{"formula": "Ta4Au", "sg": "Fmmm", "case": "+1.6% biaxial strain in the (001) plane", "xc": "EAM (force field)", "remark": "doubtful: it relaxed to a cell whose proportions differ from the given one's by over 8%", "energy difference ΔE with respect to the unstrained lattice [meV atom⁻¹]": 7.206, "average in-plane stress (tensile positive) [GPa]": 3.864}
{"formula": "MnFePd2Ni4", "sg": "P4/mmm", "case": "-0.5% biaxial strain in the (001) plane", "xc": "PET-OMat-S (machine-learned potential)", "energy difference ΔE with respect to the unstrained lattice [meV atom⁻¹]": 0.420, "average in-plane stress (tensile positive) [GPa]": -1.093}
{"formula": "rhombohedral CdSnO3", "case": "-2% uniaxial strain along [11-20]", "xc": "DFT (PBEsol)", "energy difference ΔE with respect to the unstrained lattice [meV atom⁻¹]": 2.655, "longitudinal stress in uniaxial tension (+) or compression (−) [GPa]": -3.186}
{"formula": "Sc4S3", "sg": "Cmmm", "case": "-3% biaxial strain in the (001) plane", "xc": "PET-OMat-S (machine-learned potential)", "energy difference ΔE with respect to the unstrained lattice [meV atom⁻¹]": 18.00, "average in-plane stress (tensile positive) [GPa]": -5.402}
{"formula": "tetragonal BaMoO4", "case": "+3% biaxial strain in the (001) plane", "xc": "r2SCAN meta-GGA", "energy difference ΔE with respect to the unstrained lattice [meV atom⁻¹]": 8.681, "average in-plane stress (tensile positive) [GPa]": 2.796}
{"formula": "Cd4Hf3SnO12", "sg": "P-1", "case": "+3% uniaxial strain along [001], other dimensions held", "xc": "PET-OMat-S (machine-learned potential)", "energy difference ΔE with respect to the unstrained lattice [meV atom⁻¹]": 9.528, "longitudinal stress in uniaxial tension (+) or compression (−) [GPa]": 7.715}
{"formula": "Mg2Sn5S5Se2", "sg": "R3m", "case": "-2.4% biaxial strain in the (10-10) plane, other dimensions held", "xc": "MACE-MPA-0 (machine-learned potential)", "energy difference ΔE with respect to the unstrained lattice [meV atom⁻¹]": 12.43, "average in-plane stress (tensile positive) [GPa]": -3.645}
{"formula": "C6H9N3S2", "sg": "P2_1", "case": "+1.2% biaxial strain in the (001) plane", "xc": "rVV10", "energy difference ΔE with respect to the unstrained lattice [meV atom⁻¹]": 0.211, "average in-plane stress (tensile positive) [GPa]": 0.208}
{"formula": "CsNaMgPb", "sg": "Ama2", "case": "+0.75% uniaxial strain along [001]", "xc": "DFT (PBEsol)", "energy difference ΔE with respect to the unstrained lattice [meV atom⁻¹]": 0.124, "longitudinal stress in uniaxial tension (+) or compression (−) [GPa]": 0.158}
{"formula": "In2GaS", "sg": "Cmcm", "case": "-1% biaxial strain in the (010) plane", "xc": "HSE06 hybrid DFT", "remark": "doubtful", "energy difference ΔE with respect to the unstrained lattice [meV atom⁻¹]": 1.392}
{"formula": "Ca2PbCl6", "sg": "P-31m", "case": "+1.5% biaxial strain in the (0001) plane", "xc": "vdW-DF-cx", "energy difference ΔE with respect to the unstrained lattice [meV atom⁻¹]": 1.811, "average in-plane stress (tensile positive) [GPa]": 0.666}
{"formula": "Ba2HgSbBi", "sg": "Cmc2_1", "case": "-0.75% biaxial strain in the (001) plane", "xc": "r2SCAN meta-GGA", "energy difference ΔE with respect to the unstrained lattice [meV atom⁻¹]": 0.803, "average in-plane stress (tensile positive) [GPa]": -0.400}
{"formula": "Cs2NaYbCl6", "sg": "Fm-3m", "case": "+1.2% biaxial strain in the (001) plane", "xc": "PET-OMat-S (machine-learned potential)", "energy difference ΔE with respect to the unstrained lattice [meV atom⁻¹]": 0.966, "average in-plane stress (tensile positive) [GPa]": 0.384}
{"formula": "CaAgTeF", "sg": "P4/nmm", "case": "-1% uniaxial strain along [001]", "xc": "r2SCAN meta-GGA", "energy difference ΔE with respect to the unstrained lattice [meV atom⁻¹]": 0.414, "longitudinal stress in uniaxial tension (+) or compression (−) [GPa]": -0.527}
{"formula": "Cu6SiGe", "sg": "Pmm2", "case": "-3% uniaxial strain along [100], other dimensions held", "xc": "MACE-MPA-0 (machine-learned potential)", "energy difference ΔE with respect to the unstrained lattice [meV atom⁻¹]": 7.481, "longitudinal stress in uniaxial tension (+) or compression (−) [GPa]": -6.820}
{"formula": "Hf5RhRu4", "sg": "P4/mmm", "case": "-1% biaxial strain in the (001) plane", "xc": "DFT (PBEsol)", "energy difference ΔE with respect to the unstrained lattice [meV atom⁻¹]": 4.515, "average in-plane stress (tensile positive) [GPa]": -4.080}